Calculated properties

compound, space group, system, method, density of states N(E) averaged over approximately EF ± 0.2 eV [states/eV per atom]
CrRu3(100), "Imm2, #44", 5.3 Å thick film, DFT (PBEsol), 1.344